Simulation summary

(0 1 0) CoIrZn6 surface in Pmm2, top layer 0.5 Zn (out of 2 Zn), then CoZn, 2 Zn and IrZn
functional: r2SCAN
WF: 4.38 eV

(2 1 1) CoP3 skutterudite surface, top layer P, then P and P
functional: r2SCAN
WF: 5.18 eV

(0 1 0) D0a NbPt3 surface, top layer 2 Pt, then NbPt
functional: r2SCAN
WF: 5.10 eV

(1 0 0) Heusler Co2ZrAl surface, top layer 2 Co, then ZrAl
functional: r2SCAN
WF: 4.30 eV

CeCoAl in C2/m, (20-1) surface, ending in Ce over Al
functional: r2SCAN
WF: 2.46 eV

(0 1 1) CaY4Bi5 surface in Immm, top layer half a plane of Ca, then Bi
functional: r²SCAN+rVV10
WF: 4.00 eV

(1 0 0) Ti6AuGa surface in Pm-3, top layer Ti, then Ti2Au
functional: r2SCAN
WF: 3.38 eV

NbRh3 in Pm-3m, (110) surface, ending in NbRh over 2 Rh
functional: r2SCAN
WF: 3.97 eV

Sr6Mg23 in Fm-3m, (110) surface, ending in 2 Sr over half a plane of Mg and 2 Mg
functional: r2SCAN
WF: 3.07 eV

MgCuSn in F-43m, (111) surface, ending in Mg over Cu
functional: r2SCAN
WF: 2.86 eV

SrNb8O14 in Pbam, (110) surface, ending in Sr2O2 over Nb
functional: r2SCAN
WF: 3.12 eV

Y2PdAl8 in P4/mmm, (001) surface, ending in Al over Y
functional: r2SCAN
WF: 3.25 eV

Ge5Te6 in C2/m, (131) surface, ending in Ge2Te3 (out of Ge5Te6) over Ge5Te6
functional: r²SCAN+rVV10
WF: 4.82 eV

(0001) Ti8CN4 surface in R-3m, top layer C, then 4 Ti
functional: r2SCAN
WF: 5.30 eV

(10-14) Ba6Ga5O surface in R-3c, top layer Ba, then Ba
functional: r2SCAN
WF: 2.13 eV

(1 1 0) Cu2ZnGaTe4 surface in I-42m, top layer Cu2Te2, then ZnGaTe2
functional: r²SCAN+rVV10
WF: 5.33 eV

La2Pd4InSn3 in P-4m2, (100) surface, ending in LaPd2InSn over LaPd2Sn2
functional: r2SCAN
WF: 4.01 eV

(1 1 1) C15 LaNi2 surface, top layer Ni, then La
functional: r2SCAN
WF: 3.25 eV

(0001) WFe2 Laves phase surface, top layer 3 Fe, then W
functional: r2SCAN
WF: 4.61 eV

Rh3Ga5 in P-1, (001) surface, ending in RhGa over RhGa
functional: r2SCAN
WF: 4.62 eV

(0 1 1) Yb3Pd2Ga9 surface in Immm, top layer half a plane of Ga, then Ga and Yb
functional: r2SCAN
WF: 4.13 eV

(0 0 1) Ca3Au surface in Pnma, top layer Au, then Ca
functional: r2SCAN
WF: 2.95 eV

Gd2V2O7 in Fd-3m, (111) surface, ending in 3 O over O
functional: r2SCAN
WF: 5.13 eV

anti-CdI2-type Ti2O in P-3m1, (01-11) surface, ending in Ti over O
functional: r2SCAN
WF: 3.50 eV